According to LDA, C<sub>2</sub>H<sub>6</sub>Hg<sub>2</sub>O<sub>6</sub>S<sub>2</sub> in C2/c, monoclinic (pressure: 1.5 GPa) has a CBM effective mass of 0.59 m_e.
According to PET-OMAD-S (machine-learned potential), Rh<sub>2</sub>Cu<sub>3</sub>Pt<sub>3</sub> in C222, orthorhombic has a minimum optical phonon frequency ω<sub>min</sub> at the Γ point (imaginary modes negative) of 85.48 1/cm.
At the r2SCAN+rVV10 level, nickel ditelluride (NiTe<sub>2</sub>) in R-3m, rhombohedral shows a formation energy per atom of -0.19 eV per atom. When NiTe2 (P-3m1) is measured, the formation enthalpy is -21 kcal/mol (298 K).
At the r2SCAN level, Ti<sub>5</sub>In<sub>3</sub> in Cmmm, orthorhombic (in the Ti<sub>5</sub>Mg<sub>3</sub> lattice) shows a DOS within ~0.2 eV of E<sub>F</sub> of 1.048 states/eV per atom, a polycrystalline shear modulus in the Voigt-Reuss-Hill approximation of 56.17 GPa, an isotropic Young's modulus in the Voigt–Reuss–Hill (VRH) scheme of 144.0 GPa, a Poisson's ratio (Voigt–Reuss–Hill average) of 0.282, a longitudinal wave velocity of the polycrystalline aggregate of 5.309 km s⁻¹ and a transverse acoustic velocity v<sub>T</sub> in polycrystalline form of 2.926 km s⁻¹.
According to rev-vdW-DF2, SnPt<sub>2</sub>O<sub>6</sub> in C2/m, monoclinic (+3% shear, axes [001] and [010]) (remark: doubtful) has a CBM effective mass of 1.18 m_e.
According to PBEsol, NiPd<sub>2</sub>Fe in P4/mmm, tetragonal has an elastic tensor component C<sub>13</sub> of 167.4 GPa, an elastic tensor component C<sub>33</sub> of 269.9 GPa, an elastic tensor component C<sub>44</sub> of 117.9 GPa, a largest local magnetic moment (spin contribution) of 3.141 Bohr magnetons, a magnetocrystalline anisotropy energy E<sub>MCA</sub> (positive favors an easy axis) of -0.039 meV atom⁻¹ and a MAE density (easy axis if positive) of -0.478 MJ/m³.
According to MACE-MPA-0 (machine-learned potential), WGaP in C2 has a formation energy per atom of -0.06 eV per atom.
According to r2SCAN+D3(BJ), AlHBrI in P-3m1, trigonal has a ρ<sub>calc</sub> of 4.836 g/cc, an avg. NN distance r<sub>NN</sub> of 2.428 Å, an a-axis length of 3.567 Å, a c-axis length of 14.64 Å and an average distance from the Al site to its 3 nearest neighbors of 2.060 Å.
According to PBEsol, Li7NbO6 in R3 (+2% biaxial strain in the (11-20) plane, other dimensions held) (remark: doubtful) has a CBM effective mass of 2.58 m_e.
According to r2SCAN, tetragonal dimolybdenum boride (uniaxial strain ∥ [001]: +1%, transverse dimensions constant) has an avg. NN distance r<sub>NN</sub> of 2.383 Å, a shortest B–neighbor distance in the first coordination shell of 2.383 Å and a distance from boron to the furthest atom in its first coordination sphere of 2.402 Å.
At the LAK level, TiW2AlC2 in P63/mmc (+3% biaxial strain in the (0001) plane) shows a DOS within ~0.4 eV of E<sub>F</sub> of 0.435 states/eV per atom.
According to r2SCAN+rVV10, carbon disulphide (CS<sub>2</sub>) in Pnma, orthorhombic (remark: doubtful) has a CBM effective mass of 1.44 m_e.
According to HSE12s, PbH<sub>3</sub>F in Pnma, orthorhombic has a calculated minimum vertical band gap of 5.812 eV.
At the HSE06 level, Nb2CSb MAX phase in P63/mmc shows a volume of 15.6 Å³ per atom.
According to r2SCAN, Sc<sub>5</sub>In<sub>3</sub> in Cmmm, orthorhombic (remark: doubtful: it includes the strain energy of another functional's geometry) has a formation energy per atom of -0.43 eV per atom.
According to PBEsol, KInBiH in P3m1, trigonal has a formation energy per atom of -0.22 eV per atom.
At the BLYP+D3(BJ) level, K<sub>2</sub>NaP in P6<sub>3</sub>/mmc, hexagonal shows a K<sub>0</sub> of 22 GPa.
According to PBEsol, Pt<sub>2</sub>Al<sub>3</sub> in P6<sub>3</sub>/mmc, hexagonal (pressure: 3 GPa) has a DOS within ~0.2 eV of E<sub>F</sub> of 0.404 states/eV per atom.
At the optB88-vdW level, CuPb5 in P4/mmm shows a DOS within ~0.2 eV of E<sub>F</sub> of 0.434 states/eV per atom.
At the r2SCAN+D3(BJ) level, C7H8N4Se in P21 shows a K<sub>0</sub> of 11 GPa.
At the HSE06 level, RuIn<sub>2</sub> in P4/mmm, tetragonal shows a volume of 20.9 Å³ per atom.
At the evGW0@r2SCAN level, C<sub>3</sub>H<sub>5</sub>N<sub>9</sub> in P-1, triclinic ((001) in-plane biaxial strain of +3%, no out-of-plane cell relaxation) shows a calculated band-gap energy of 7.01 eV.
At the r2SCAN level, Lu<sub>4</sub>AsTe<sub>3</sub> in Cmmm, orthorhombic shows a ρ<sub>calc</sub> of 9.078 g/cc, an avg. NN distance r<sub>NN</sub> of 2.872 Å, an a-axis length of 8.509 Å, a b lattice parameter of 11.94 Å, a c-axis length of 4.167 Å and an average distance from the Lu site to its 6 nearest neighbors of 2.987 Å.
According to r2SCAN, Ru<sub>4</sub>Rh in I4/m, tetragonal has a volume of 13.6 Å³ per atom.